Computed values

crystal  space group  method  volume per atom [Å3/atom]
ordered Ge₀.₅Si₀.₅O₂  P2₁/c  MACE-MPA-0 (machine-learned potential)  8.9
ordered In₀.₁Ga₀.₁Al₀.₈As₀.₈Sb₀.₂  C2  PET-OMAD-S (machine-learned potential)  24.5